Calculated properties

Mn3S4 (Fd-3m) was studied in PET-OMat-S (machine-learned potential) (remark: not the ground state), where its cell volume per atom equals 18.6 A^3/atom.
Experimentally, CoFe (CuZn type, Pm-3m) has an ordered moment of 3 μB (for Fe, ordered state). CoFe (P2/c) was studied in DFT (r2SCAN), where its density of states N(E) averaged over approximately EF ± 0.2 eV equals 0.575 states/eV per atom, its electron spin polarization in an energy window around EF equals -54.83 % and its maximum local spin moment equals 2.778 μ_B.
Within SCAN, NaTiNBr (R3m) (ε_biax = +3% in the (0001) plane, all other strains zero) is found to have an average vF of 2.479 10⁵ m/s and a maximum local spin moment of 0.854 μ_B.
Within SevenNet-l3i5 (machine-learned potential), ordered Hf0.4Zr0.6O2 (C2/m) is found to have a Voigt–Reuss–Hill shear modulus of 98.64 GPa, a VRH Young's modulus of 260.1 GPa, a VRH Poisson's ratio of 0.318, a speed of sound (longitudinal, polycrystalline) of 6.877 km s⁻¹, a shear sound speed (polycrystalline) of 3.551 km s⁻¹ and an elastic-constant Debye temperature TD of 529.2 K.
TeMoO6 (P4/mbm) (at 5 GPa) was studied in CHGNet 0.3.0 (machine-learned potential), where its cell volume per atom equals 13.1 A^3/atom.
Within DFT (PBE), Sn2HfZrO6 (Fm-3m) is found to have a harmonic mean of the directional hole effective masses of 0.390 m0.
Within HSE06@PBE, an ultrathin sheet of germanium monosulfide (biaxial strain ε∥ = +2%) is found to have a calculated direct gap Eg,dir of 2.750 eV.
RuNbO4 (Cmmm) (+2.4% [010] uniaxial strain, lateral dimensions fixed) was studied in DFT (PBEsol), where its nearest-neighbor distance averaged over all atoms equals 2.005 Å, its shortest Ru nearest-neighbour distance equals 1.989 Å and its longest Ru–neighbour distance in the first coordination sphere equals 2.060 Å.
Within PET-OMat-S (machine-learned potential), ordered Ru2Ge0.5Si0.5 (P-6m2) is found to have a cell volume per atom of 13.8 A^3/atom.
Within SevenNet-0 (machine-learned potential), Ga3PSb2 (I-4m2) (remark: without LO-TO splitting) is found to have a highest-frequency Γ mode without LO–TO splitting of 291 cm-1.
SrHCl (P63/mmc) was studied in DFT (PBEsol) (remark: without LO-TO splitting), where its highest-frequency Γ mode without LO–TO splitting equals 1024 cm-1.
ScAlN2 (P3m1) was studied in DFT (PBEsol), where its B0 equals 163 GPa.
Within DFT (PBEsol), TiRuTe (F-43m) is found to have an average electron effective mass of 0.61 m0.
Within PBE+U, BaCaTi2O6 (I-42m) is found to have an average electron effective mass of 1.64 m0.
Within DFT (PBE), ordered W0.5Mo0.5N (Pmma) (ε_biax = +2.4% in the (010) plane, all other strains zero) is found to have a nearest-neighbor distance averaged over all atoms of 2.217 Å, a shortest Mo nearest-neighbour distance of 2.234 Å and a longest Mo–neighbour distance in the first coordination sphere of 2.248 Å.
Within DFT (PBE), Mn3Se2 (P4mm) is found to have a total magnetic moment per atom of 1.81 Bohr magnetons per atom.
Within PET-OMAD-S (machine-learned potential), PtNiSi2 (Pmn2_1) (under biaxial strain of -2.4% in the (010) plane) is found to have a cell volume per atom of 13.2 A^3/atom.
Within DFT (r2SCAN), half-Heusler LiInGe (F-43m) is found to have an E_f of -0.33 eV per atom.
cubic tungsten(VI) oxide (ε_[110] = -3%, uniaxial) was studied in MACE-MPA-0 (machine-learned potential), where its lowest zone-centre optic mode frequency (negative when imaginary) equals -112.5 cm-1.
As measured, Hf0.5Ti0.5O2 (orthorhombic, Pbcn) has an optical gap of 3.42 eV (film, annealed, indirect allowed transition, XPS Hf:Ti 0.38:0.62, optical absorption). Within hybrid DFT (HSE06), ordered Hf0.5Ti0.5O2 (Pc) (ε_[010] = +3.6%, uniaxial) is found to have a calculated E_gap of 4.36 eV.
Within DFT (r2SCAN), Zr2Ni2GeSi3 (Pm) is found to have a density of states N(E) averaged over approximately EF ± 0.2 eV of 0.531 states/eV per atom.
In experiments on unstrained Ba2PCl (anti-α-NaFeO2 type, R-3m), a = 4.63, c = 22.71 Å and the density is 4.01 g/cm³. Within DFT (LDA), Ba2PCl (R-3m) (ε_[1-100] = +4.5%, uniaxial) is found to have a lattice constant c of 21.28 Å, a calculated density of 4.287 g/cc, a nearest-neighbor distance averaged over all atoms of 3.161 Å, a shortest P nearest-neighbour distance of 3.125 Å, a longest P–neighbour distance in the first coordination sphere of 3.173 Å and an average lateral strain of -1.525 %.
sodium lanthanum titanate (P4/mmm) was studied in r²SCAN+rVV10, where its calculated direct gap Eg,dir equals 2.612 eV.
Pb2TiNbO6 (P4/mmm) (at 2.5 GPa) was studied in r²SCAN+rVV10, where its density of states N(E) averaged over approximately EF ± 0.2 eV equals 0.229 states/eV per atom.
An ultrathin sheet of Al4TeSe2S (biaxial strain ε∥ = +6%) was studied in PBE+D3(BJ), where its energy difference ΔE with respect to the unstrained lattice equals 55.69 meV/atom and its mean in-plane 2D stress (positive = tensile) equals 4.250 N/m.
CuMgS2 (C2/m) was studied in PET-OMAD-S (machine-learned potential), where its Voigt–Reuss–Hill shear modulus equals 28.00 GPa, its VRH Young's modulus equals 73.22 GPa, its VRH Poisson's ratio equals 0.307, its speed of sound (longitudinal, polycrystalline) equals 5.217 km s⁻¹, its shear sound speed (polycrystalline) equals 2.750 km s⁻¹ and its elastic-constant Debye temperature TD equals 355.7 K.
BiNiO2F2 (C2/c) was studied in PBE+U, where its total magnetic moment per atom equals 0.50 Bohr magnetons per atom.
Within PBE0@PBE, cubic calcium zirconium oxide (Pm-3m) is found to have a calculated E_gap of 5.95 eV.
Within DFT (r2SCAN), CrFeRh4Ge2 (R-3m) is found to have a total magnetic moment per atom of 1.14 Bohr magnetons per atom.
Within PBE0@PBE, WMoO6 (P21/m) (+2% biaxial strain in the (001) plane) is found to have a calculated E_gap of 3.70 eV.
Within DFT (PBE), LuSbO4 (P2_12_12) is found to have an E_f of -2.30 eV per atom.
C15 ScAl2 (Fd-3m) (at 10 GPa) was studied in DFT (PBEsol), where its lowest zone-centre optic mode frequency (negative when imaginary) equals 175.9 cm-1.